Computed values

Cu_Zn in zincite (ZnO) was studied in r2SCAN (remark: the spin is unsure), where its number of unpaired electrons (q = +1) equals 2, its number of unpaired electrons (q = 0) equals 1, its number of unpaired electrons (q = -1) equals 0.0, its Cu site-projected magnetic moment inside the PAW augmentation sphere, defect charge +1 equals 0.82 Bohr magnetons and its Cu site-projected magnetic moment inside the PAW augmentation sphere, defect charge 0 equals 0.67 Bohr magnetons.
P_C in C (Fd-3m, #227) was studied in r2SCAN, where its number of unpaired electrons (q = +1) equals 0.0 and its number of unpaired electrons (q = 0) equals 1.
Within r2SCAN, Mn_Ti in anatase TiO2 (I4_1/amd, #141) is found to have a number of unpaired electrons (q = +3) of 2, a number of unpaired electrons (q = 0) of 3, a number of unpaired electrons (q = -1) of 4, a Mn site-projected magnetic moment inside the PAW augmentation sphere, defect charge +3 of 1.60 Bohr magnetons, a Mn site-projected magnetic moment inside the PAW augmentation sphere, defect charge 0 of 2.77 Bohr magnetons and a Mn site-projected magnetic moment inside the PAW augmentation sphere, defect charge -1 of 3.57 Bohr magnetons.
F_O in ferroelectric LiNbO3 (R3c, #161) was studied in r2SCAN, where its number of unpaired electrons (q = +1) equals 0.0 and its number of unpaired electrons (q = 0) equals 1.
B_F in CaF2 (Fm-3m, #225) was studied in r2SCAN (remark: the spin is unsure), where its number of unpaired electrons (q = +2) equals 0.0, its number of unpaired electrons (q = +1) equals 1, its number of unpaired electrons (q = 0) equals 2, its number of unpaired electrons (q = -1) equals 3, its number of unpaired electrons (q = -2) equals 2 and its number of unpaired electrons (q = -4) equals 0.0.
Pt_Ga in ZnInGaO4 (R3m, #160) was studied in r2SCAN (remark: the spin is unsure), where its number of unpaired electrons (q = +2) equals 1, its number of unpaired electrons (q = +1) equals 2, its number of unpaired electrons (q = 0) equals 1, its number of unpaired electrons (q = -1) equals 0.0, its Pt site-projected magnetic moment inside the PAW augmentation sphere, defect charge +2 equals 0.24 Bohr magnetons and its Pt site-projected magnetic moment inside the PAW augmentation sphere, defect charge +1 equals 1.03 Bohr magnetons.
Within r2SCAN, Hf_C in 4H-SiC (P6_3mc, #186) (on the 2b site with 4 Si neighbours at a mean 1.88 Å) (remark: the spin is unsure) is found to have a number of unpaired electrons (q = +3) of 1, a number of unpaired electrons (q = +2) of 0.0, a number of unpaired electrons (q = +1) of 1, a number of unpaired electrons (q = 0) of 0.0, a number of unpaired electrons (q = -1) of 1 and a Hf site-projected magnetic moment inside the PAW augmentation sphere, defect charge +3 of 0.29 Bohr magnetons.
Within r2SCAN, Cr_Cd in zinc-blende CdS is found to have a number of unpaired electrons (q = +2) of 2, a number of unpaired electrons (q = +1) of 3, a number of unpaired electrons (q = 0) of 4, a Cr site-projected magnetic moment inside the PAW augmentation sphere, defect charge +2 of 2.10 Bohr magnetons, a Cr site-projected magnetic moment inside the PAW augmentation sphere, defect charge +1 of 2.74 Bohr magnetons and a Cr site-projected magnetic moment inside the PAW augmentation sphere, defect charge 0 of 3.33 Bohr magnetons.
Within r2SCAN, interstitial Cr in FeSi-type RuSi (P213) (remark: a lower state may be missing) is found to have a number of unpaired electrons (q = +4) of 0.0, a number of unpaired electrons (q = +3) of 3 and a Cr site-projected magnetic moment inside the PAW augmentation sphere, defect charge +3 of 1.59 Bohr magnetons.
Within r2SCAN, As_O in baddeleyite-type HfO2 (on the 4e site with 3 Hf + 1 O neighbours at a mean 2.19 Å) is found to have a number of unpaired electrons (q = +5) of 0.0, a number of unpaired electrons (q = +3) of 0.0, a number of unpaired electrons (q = +2) of 1, a number of unpaired electrons (q = +1) of 0.0, a number of unpaired electrons (q = -1) of 0.0 and an As site-projected magnetic moment inside the PAW augmentation sphere, defect charge +2 of 0.32 Bohr magnetons.
Mg_W in tungstenite (WS2) (P6_3/mmc, #194) was studied in r2SCAN+rVV10 (remark: the spin is unsure), where its number of unpaired electrons (q = 0) equals 2 and its Mg site-projected magnetic moment inside the PAW augmentation sphere, defect charge 0 equals 0.00 Bohr magnetons.
Within r2SCAN, interstitial N in tetragonal BaTiO3 (P4mm) (remark: the perfect host is probably unstable at 0 K; the spin is unsure; a lower state may be missing) is found to have a number of unpaired electrons (q = +3) of 0.0, a number of unpaired electrons (q = +2) of 1, a number of unpaired electrons (q = 0) of 1, a number of unpaired electrons (q = -1) of 0.0, a N site-projected magnetic moment inside the PAW augmentation sphere, defect charge +2 of 0.46 Bohr magnetons and a N site-projected magnetic moment inside the PAW augmentation sphere, defect charge 0 of 0.47 Bohr magnetons.
Within r2SCAN+rVV10, H_i in 2H-MoS2 (P6_3/mmc, #194) is found to have a number of unpaired electrons (q = +1) of 0.0, a number of unpaired electrons (q = 0) of 1, a number of unpaired electrons (q = -1) of 0.0 and a H site-projected magnetic moment inside the PAW augmentation sphere, defect charge 0 of 0.07 Bohr magnetons.
Within r2SCAN, Zn_Hf in HfSiO4 (I4_1/amd, #141) is found to have a number of unpaired electrons (q = 0) of 0.0, a number of unpaired electrons (q = -1) of 1 and a number of unpaired electrons (q = -2) of 0.0.
Within r2SCAN, Bi_Zn in inverse spinel Zn2SnO4 (P4_122, #91) (on the 4c site with 4 O neighbours at a mean 1.99 Å) is found to have a number of unpaired electrons (q = +3) of 0.0, a number of unpaired electrons (q = +2) of 1, a number of unpaired electrons (q = +1) of 0.0 and a Bi site-projected magnetic moment inside the PAW augmentation sphere, defect charge +2 of 0.07 Bohr magnetons.
Within r2SCAN, As_i in MgAl2O4 spinel (Fd-3m, #227) (remark: the spin is unsure; a lower state may be missing) is found to have a number of unpaired electrons (q = +5) of 0.0, a number of unpaired electrons (q = +3) of 0.0, a number of unpaired electrons (q = +2) of 1, a number of unpaired electrons (q = +1) of 0.0, a number of unpaired electrons (q = 0) of 1 and a number of unpaired electrons (q = -1) of 0.0.
K_i in tetragonal ZrO2 was studied in r2SCAN (remark: a lower state may be missing; the spin is unsure), where its number of unpaired electrons (q = +1) equals 0.0, its number of unpaired electrons (q = 0) equals 1 and its K site-projected magnetic moment inside the PAW augmentation sphere, defect charge 0 equals 0.15 Bohr magnetons.
As_N in ordered Sc0.125Al0.875N (Cm, #8) (an ordered alloy, on the 2a site with 4 Al neighbours at a mean 1.94 Å) was studied in r2SCAN (remark: the spin is unsure), where its number of unpaired electrons (q = +6) equals 0.0, its number of unpaired electrons (q = +2) equals 2, its number of unpaired electrons (q = +1) equals 1, its number of unpaired electrons (q = 0) equals 0.0 and its As site-projected magnetic moment inside the PAW augmentation sphere, defect charge +2 equals 0.56 Bohr magnetons.
Vanadium substituting for In in cubic In2O3 (on the 24d site with 6 O neighbours at a mean 2.19 Å) was studied in r2SCAN, where its number of unpaired electrons (q = +2) equals 0.0 and its number of unpaired electrons (q = +1) equals 1.
Interstitial Co in InAl7N8 (Cm) (an ordered alloy) was studied in r2SCAN (remark: a lower state may be missing), where its number of unpaired electrons (q = +3) equals 0.0, its number of unpaired electrons (q = +2) equals 1, its number of unpaired electrons (q = +1) equals 2, its number of unpaired electrons (q = 0) equals 1, its number of unpaired electrons (q = -1) equals 0.0 and its Co site-projected magnetic moment inside the PAW augmentation sphere, defect charge +2 equals 0.89 Bohr magnetons.
La on Si's site in β-Si3N4 (P63/m) was studied in r2SCAN (remark: the spin is unsure), where its number of unpaired electrons (q = 0) equals 1, its number of unpaired electrons (q = -1) equals 0.0 and its La site-projected magnetic moment inside the PAW augmentation sphere, defect charge 0 equals 0.00 Bohr magnetons.
Within r2SCAN, Hf_Pb in tetragonal PbTiO3 (P4mm, #99) (remark: the spin is unsure) is found to have a number of unpaired electrons (q = +2) of 0.0 and a number of unpaired electrons (q = +1) of 1.
Si_Te in alpha-MoTe2 was studied in r2SCAN+rVV10 (remark: a lower state may be missing), where its number of unpaired electrons (q = -1) equals 1 and its Si site-projected magnetic moment inside the PAW augmentation sphere, defect charge -1 equals 0.19 Bohr magnetons.
Within r2SCAN, Ge_As in ZB GaAs is found to have a number of unpaired electrons (q = 0) of 1, a number of unpaired electrons (q = -1) of 0.0 and a Ge site-projected magnetic moment inside the PAW augmentation sphere, defect charge 0 of 0.07 Bohr magnetons.